Task: estimate the r2SCAN result for YPd2Cu [I4/mmm].
Answer: plasma energy ħω_p 5.08 eV, root mean square (RMS) electron velocity on the Fermi surface 7.77 ×10⁵ m/s, figure of merit ρ0λ 15.0 ×10⁻¹⁶ Ω m², ħω_p,min 4.78 eV, largest principal plasma frequency 5.65 eV and electrical resistivity times electron mean free path (ρ·λ) for transport along the best axis 11.7 ×10⁻¹⁶ Ω m²

Task: estimate the r2SCAN+rVV10 result for barium bismuth tin telluride (Ba2BiSnTe5) [Cmc21, no. 36].
Answer: plasma energy ħω_p 1.68 eV, root mean square (RMS) electron velocity on the Fermi surface 4.42 ×10⁵ m/s, figure of merit ρ0λ 81.4 ×10⁻¹⁶ Ω m², ħω_p,min 0.39 eV, largest principal plasma frequency 2.49 eV and electrical resistivity times electron mean free path (ρ·λ) for transport along the best axis 38.9 ×10⁻¹⁶ Ω m²

Task: estimate the r2SCAN result for strontium indium aluminum silicide (Sr3InAlSi2) [Imm2, no. 44].
Answer: plasma energy ħω_p 2.37 eV, root mean square (RMS) electron velocity on the Fermi surface 4.88 ×10⁵ m/s, figure of merit ρ0λ 43.9 ×10⁻¹⁶ Ω m², ħω_p,min 0.83 eV, largest principal plasma frequency 3.03 eV and electrical resistivity times electron mean free path (ρ·λ) for transport along the best axis 24.9 ×10⁻¹⁶ Ω m²

Task: estimate the r2SCAN result for ScAuZn intermetallic [P-6m2, no. 187].
Answer: plasma energy ħω_p 4.67 eV, root mean square (RMS) electron velocity on the Fermi surface 5.65 ×10⁵ m/s, figure of merit ρ0λ 13.4 ×10⁻¹⁶ Ω m², ħω_p,min 4.24 eV, largest principal plasma frequency 5.43 eV and electrical resistivity times electron mean free path (ρ·λ) for transport along the best axis 9.43 ×10⁻¹⁶ Ω m²

Q: What does r2SCAN give for iridium tantalum sulfide (Ir2Ta9S6) [P-62m, no. 189]?
A: The plasma energy ħω_p is 1.88 eV, the root mean square (RMS) electron velocity on the Fermi surface is 2.59 ×10⁵ m/s, the figure of merit ρ0λ is 43.2 ×10⁻¹⁶ Ω m², the ħω_p,min is 0.85 eV, the largest principal plasma frequency is 3.02 eV and the electrical resistivity times electron mean free path (ρ·λ) for transport along the best axis is 18.2 ×10⁻¹⁶ Ω m².

Q: What does r2SCAN+rVV10 give for lanthanum yttrium telluride (La4YTe7) [Cm, no. 8]?
A: The plasma energy ħω_p is 1.67 eV, the root mean square (RMS) electron velocity on the Fermi surface is 4.76 ×10⁵ m/s, the figure of merit ρ0λ is 85.4 ×10⁻¹⁶ Ω m², the ħω_p,min is 0.79 eV, the largest principal plasma frequency is 2.50 eV and the electrical resistivity times electron mean free path (ρ·λ) for transport along the best axis is 39.3 ×10⁻¹⁶ Ω m².

Q: What does r2SCAN+rVV10 give for YbCd(OH)2Br2 [P3m1, no. 156]?
A: The plasma energy ħω_p is 0.96 eV, the root mean square (RMS) electron velocity on the Fermi surface is 1.08 ×10⁵ m/s, the figure of merit ρ0λ is 137 ×10⁻¹⁶ Ω m², the ħω_p,min is 0.29 eV, the largest principal plasma frequency is 1.16 eV and the electrical resistivity times electron mean free path (ρ·λ) for transport along the best axis is 97.7 ×10⁻¹⁶ Ω m².

Task: estimate the r2SCAN result for ScRhSi3 [Cmmm].
Answer: plasma energy ħω_p 4.06 eV, root mean square (RMS) electron velocity on the Fermi surface 5.20 ×10⁵ m/s, figure of merit ρ0λ 17.0 ×10⁻¹⁶ Ω m², ħω_p,min 2.66 eV, largest principal plasma frequency 4.64 eV and electrical resistivity times electron mean free path (ρ·λ) for transport along the best axis 13.1 ×10⁻¹⁶ Ω m²

Q: What does r2SCAN give for 9R Na [R-3m]?
A: The plasma energy ħω_p is 6.19 eV, the root mean square (RMS) electron velocity on the Fermi surface is 11.1 ×10⁵ m/s, the figure of merit ρ0λ is 14.3 ×10⁻¹⁶ Ω m², the ħω_p,min is 6.19 eV, the largest principal plasma frequency is 6.21 eV and the electrical resistivity times electron mean free path (ρ·λ) for transport along the best axis is 14.2 ×10⁻¹⁶ Ω m².
As measured, Na (bcc, Im-3m) has a plasma energy of 5.71 eV (optical).

Q: What does r2SCAN give for La2NiPdGe2 [P-6m2]?
A: The plasma energy ħω_p is 4.09 eV, the root mean square (RMS) electron velocity on the Fermi surface is 3.53 ×10⁵ m/s, the figure of merit ρ0λ is 13.1 ×10⁻¹⁶ Ω m², the ħω_p,min is 1.85 eV, the largest principal plasma frequency is 4.84 eV and the electrical resistivity times electron mean free path (ρ·λ) for transport along the best axis is 10.1 ×10⁻¹⁶ Ω m².

Q: What does r2SCAN give for Sr2MgZn2 intermetallic [P4/mbm, no. 127]?
A: The plasma energy ħω_p is 4.03 eV, the root mean square (RMS) electron velocity on the Fermi surface is 4.55 ×10⁵ m/s, the figure of merit ρ0λ is 15.9 ×10⁻¹⁶ Ω m², the ħω_p,min is 3.77 eV, the largest principal plasma frequency is 4.50 eV and the electrical resistivity times electron mean free path (ρ·λ) for transport along the best axis is 13.5 ×10⁻¹⁶ Ω m².

Q: What does r2SCAN give for Zr4Nb2C3P3 [C2/c]?
A: The plasma energy ħω_p is 3.10 eV, the root mean square (RMS) electron velocity on the Fermi surface is 4.47 ×10⁵ m/s, the figure of merit ρ0λ is 23.4 ×10⁻¹⁶ Ω m², the ħω_p,min is 2.18 eV, the largest principal plasma frequency is 3.50 eV and the electrical resistivity times electron mean free path (ρ·λ) for transport along the best axis is 18.5 ×10⁻¹⁶ Ω m².

Task: estimate the r2SCAN result for BaNiGa6 intermetallic [P4/mmm, no. 123].
Answer: plasma energy ħω_p 5.10 eV, root mean square (RMS) electron velocity on the Fermi surface 8.59 ×10⁵ m/s, figure of merit ρ0λ 16.7 ×10⁻¹⁶ Ω m², ħω_p,min 3.38 eV, largest principal plasma frequency 5.77 eV and electrical resistivity times electron mean free path (ρ·λ) for transport along the best axis 13.2 ×10⁻¹⁶ Ω m²

Q: What does r2SCAN give for ScMg3Cu8 intermetallic [R3m, no. 160]?
A: The plasma energy ħω_p is 5.00 eV, the root mean square (RMS) electron velocity on the Fermi surface is 4.82 ×10⁵ m/s, the figure of merit ρ0λ is 11.1 ×10⁻¹⁶ Ω m², the ħω_p,min is 4.69 eV, the largest principal plasma frequency is 5.58 eV and the electrical resistivity times electron mean free path (ρ·λ) for transport along the best axis is 9.64 ×10⁻¹⁶ Ω m².

Task: estimate the r2SCAN result for FeAl intermetallic [Imma, no. 74].
Answer: plasma energy ħω_p 2.60 eV, root mean square (RMS) electron velocity on the Fermi surface 2.84 ×10⁵ m/s, figure of merit ρ0λ 21.9 ×10⁻¹⁶ Ω m², ħω_p,min 2.56 eV, largest principal plasma frequency 2.65 eV and electrical resistivity times electron mean free path (ρ·λ) for transport along the best axis 21.6 ×10⁻¹⁶ Ω m²

Q: What does r2SCAN give for SrIrSn5 intermetallic [P4/mmm, no. 123]?
A: The plasma energy ħω_p is 3.97 eV, the root mean square (RMS) electron velocity on the Fermi surface is 7.26 ×10⁵ m/s, the figure of merit ρ0λ is 23.9 ×10⁻¹⁶ Ω m², the ħω_p,min is 3.78 eV, the largest principal plasma frequency is 4.06 eV and the electrical resistivity times electron mean free path (ρ·λ) for transport along the best axis is 22.9 ×10⁻¹⁶ Ω m².